First-principles data

When the transition state of the gas-phase ligand metathesis of WO2Cl2 with AlH3 yielding WH(O)2Cl and AlH2Cl (2-step reaction in the singlet state, step 2) is calculated with ωB97X-D3(BJ), the Al-Cl distance (bond that the reaction forms) is 2.22 Å and the Al-Cl Mayer bond order (bond that the reaction forms) is 0.80.